Calculated properties

formula  space group  method  result
Ti12GaSn3  Pmmm  r2SCAN  enthalpy of formation -0.33 eV atom⁻¹
TlHgAuS2  P2/c  r2SCAN+rVV10  DOS effective mass m_d* of the conduction band 0.33 m0; effective density of states for electrons at T = 300 K 4.7e+18 cm^-3; CB1–CB2 separation 1.12 eV; hole effective mass m_p* 0.83 m0; hole DOS mass m_dh 1.2 m0; N_V (300 K) 3.5e+19 cm^-3